First-principles data

| Formula | Symmetry | System | Theory | Surface energy [J/m²] |
|---|---|---|---|---|
| Nb3Co3C | Fd-3m, #227 | (3 1 1) facet | r²SCAN | 2.75 |